Computed values

Crystal; Space group; Case; Functional; Remark; Result; measured
S4Se2Sn3; P-3m1, no. 164; +0.75% biaxial strain in the (0001) plane; LDA; -; directional harmonic mean hole mass ⟨1/mh*⟩⁻¹ 0.641 m_e; -
Al2GaInO6; R3, no. 146; -1.2% biaxial strain in the (0001) plane; SCAN; doubtful; directional harmonic mean hole mass ⟨1/mh*⟩⁻¹ 1.694 m_e; -
GeMgO2; C2/m, no. 12; -; r2SCAN; -; directional harmonic mean hole mass ⟨1/mh*⟩⁻¹ 1.418 m_e; -
brookite (O2Ti); -; -3% uniaxial strain along [010]; PBE; -; "directional harmonic mean hole mass ⟨1/mh*⟩⁻¹ 1.587 m_e; E_strain 5.526 meV atom⁻¹; longitudinal stress in uniaxial tension (+) or compression (−) -5.095 GPa"; unstrained O2Ti (anatase, I41/amd): hole mass 0.8 m_e
ottemannite S3Sn2; Pnma, no. 62; -; PBE; -; directional harmonic mean hole mass ⟨1/mh*⟩⁻¹ 0.705 m_e; -
Ba2SrTi3O9; P4/mmm; -4.5% uniaxial strain along [100]; PBEsol; -; "directional harmonic mean hole mass ⟨1/mh*⟩⁻¹ 1.153 m_e; E_strain 25.25 meV atom⁻¹; longitudinal stress in uniaxial tension (+) or compression (−) -15.23 GPa"; -
Hf2O8SiZr; Pm, no. 6; -; r2SCAN; -; directional harmonic mean hole mass ⟨1/mh*⟩⁻¹ 2.036 m_e; -
SSe2Zn3; P3m1, no. 156; +0.5% uniaxial strain along [1-100]; LDA; -; "directional harmonic mean hole mass ⟨1/mh*⟩⁻¹ 0.246 m_e; E_strain 0.147 meV atom⁻¹; longitudinal stress in uniaxial tension (+) or compression (−) 0.455 GPa"; -
AgCr2CuO4; C2/m, no. 12; -; PBE+rVV10L+U; doubtful; directional harmonic mean hole mass ⟨1/mh*⟩⁻¹ 2.460 m_e; -
Pb2HfTiO6; P4mm; -; PBE; -; directional harmonic mean hole mass ⟨1/mh*⟩⁻¹ 0.564 m_e; -
CdMgS4Zn2; Pm, no. 6; +3% biaxial strain in the (001) plane; PBE; -; "directional harmonic mean hole mass ⟨1/mh*⟩⁻¹ 0.425 m_e; E_strain 12.39 meV atom⁻¹; mean in-plane stress (negative in compression) 3.049 GPa"; -
Pb3ZrSn2O9; Pmm2; -0.5% biaxial strain in the (001) plane; PBEsol; doubtful; directional harmonic mean hole mass ⟨1/mh*⟩⁻¹ 0.735 m_e; -
β-Br4Si; -; -; rev-vdW-DF2; -; directional harmonic mean hole mass ⟨1/mh*⟩⁻¹ 2.682 m_e; -
tetragonal O3PbTi; -; +3% uniaxial strain along [001]; GLLB-SC; -; directional harmonic mean hole mass ⟨1/mh*⟩⁻¹ 0.587 m_e; -
O3SiZn; Cm, no. 8; -; r2SCAN; doubtful; directional harmonic mean hole mass ⟨1/mh*⟩⁻¹ 1.434 m_e; -
GaMgO4Sc; R3m, no. 160; -; mBJ; -; directional harmonic mean hole mass ⟨1/mh*⟩⁻¹ 1.676 m_e; -